DFT results

1. Sr2PdCd in P4/mmm: AM05 volume 27.9 Å³ per atom
2. rhombohedral CuCr2SnO6 in #146: PBEsol formation energy -1.58 eV per atom
3. trigonal ZrTi3Bi2P2 in #156: PBEsol density of states within about 0.2 eV of the Fermi level 0.398 states/eV per atom, shear modulus (Hill average) 65.66 GPa, Young's modulus (Hill average) 165.4 GPa, elastic constant C11 176.0 GPa, elastic constant C12 76.98 GPa, elastic constant C13 87.16 GPa
4. orthorhombic ZrCrSb in #62: PBEsol largest spin moment on one atom 2.488 μB
5. tetragonal La2PdZnSb2O2 in #115: MACE-MPA-0 (machine-learned potential) lowest optical phonon at the zone centre (negative if imaginary) 53.98 cm⁻¹
6. tetragonal Fe2NiSn in #123: HSE06 elastic constant C13 78.38 GPa, elastic constant C33 201.0 GPa, elastic constant C44 72.55 GPa, largest spin moment on one atom 3.234 μB, Poisson's ratio (Hill average) 0.294
7. NbWMo6 in P4/mmm: r2SCAN lattice constant a 4.484 Å, lattice constant c 6.355 Å, density 11.08 g/cm³, mean distance to the nearest neighbour 2.744 Å
8. tetragonal IrCo8 in #139, at a pressure of 16 GPa: PBEsol volume 10.2 Å³ per atom
9. tetragonal V2PdAu in #123: r2SCAN bulk modulus 207 GPa
10. LN-type ZnSnO3, +3.6% axial strain along [1-100] at fixed cross-section: HSE06 theoretical smallest direct gap 2.818 eV, energy relative to the unstrained cell 13.89 meV/atom, uniaxial stress, positive in tension 10.98 GPa; vs measured: unstrained ZnSnO3 (R3c): band gap 3.4 eV
11. tetragonal Er3Co2Zn in #123: PET-OMat-S (machine-learned potential) (remark: without LO-TO splitting) highest zone-center phonon 154 cm⁻¹
12. FeCu3 in I4/mmm: LDA theoretical band gap 0.00 eV